When ordered Si0.5Ge0.5S2 (space group I-4, no. 82) (1/1 SL) is calculated with DFT-r2SCAN, the Debye temperature from elastic constants is 304.6 K.
When Mo4IrRhCo2 (space group P4/mmm, no. 123) (1/1 SL) is calculated with DFT-PBEsol, the Debye temperature from elastic constants is 486.5 K.
We ran AM05 on ordered Sr0.5Ca0.5O (space group R-3m, no. 166) (1/1 SL) and found that its Debye temperature from elastic constants is 524.7 K.
When FeCo2Ir2ZnGa2 (space group P4mm, no. 99) (1/1 SL) is calculated with DFT (LDA), the Debye temperature from elastic constants is 408.8 K.
We ran PET-OMAD-S (machine-learned potential) on W6SnPb (space group Pm-3, no. 200) (1/1 SL) and found that its Debye temperature from elastic constants is 309.9 K.
We ran PET-OMat-S (machine-learned potential) on Zn2Pb2PBi2Sb (space group P1, no. 1) and found that its Debye temperature from elastic constants is 146.2 K.
When Zr2PdAuGa2 (space group P-6m2, no. 187) (1/1 SL) is calculated with PET-OMAD-S (machine-learned potential), the Debye temperature from elastic constants is 283.0 K.
We ran DFT-PBEsol on Ca2SiGeO6 (space group Fm-3m, no. 225) (1/1 SL) and found that its Debye temperature from elastic constants is 845.7 K.
When Sr3MgSe4 (space group P4/mmm) is calculated with DFT-PBEsol, the Debye temperature from elastic constants is 280.8 K.
We ran DFT-PBEsol on ordered Al0.5Ga0.5N (space group R3m, no. 160) (2/2 SL) and found that its Debye temperature from elastic constants is 725.9 K.
When Zr2Pd4ZnGa (space group P-3m1) (1 + 1 superlattice) is calculated with PET-OMAD-S (machine-learned potential), the Debye temperature from elastic constants is 287.9 K.
We ran DFT-HSE06 on PtAuAl (space group Cmme, no. 67) (2/2 SL) and found that its Debye temperature from elastic constants is 192.9 K.